First-principles data

V5RuGe2 (space group P-4m2); vdW-DF-cx; density of states within about 0.4 eV of the Fermi level: 0.634 states/eV per atom
SnZnO2 (space group P-1), (001) surface, 13.3 Å film; HLE16; ionization potential: 6.53 eV
MoW3GeSi7 (space group Imm2, orthorhombic), neutral Ge-on-Si antisite (GeSi) (site 2 of 5), 36-atom host supercell; HSE06; density of states within about 0.4 eV of the Fermi level: 0.072 states/eV per atom
Mg2Ni3In3 (space group P63/mcm), Cd substituting for In, 1 in 12; r²SCAN+SOC; density of states within about 0.4 eV of the Fermi level: 0.398 states/eV per atom